Computed values

- gaseous CH2, name: methylene: ωB97M-V//ωB97X-D3(BJ) (remark: the singlet is spin-contaminated, so the true gap may differ much) electronic energy difference (singlet minus triplet) 0.35 eV
- gaseous TiClBr3, name: tribromochlorotitanium: ωB97X-D3(BJ) Ti-Cl internuclear distance 2.153 Å, center-to-ligand Ti-Br separation 2.299 Å, θ(Br–Ti–Br) 109 degrees, θ(Br–Ti–Cl) 110 degrees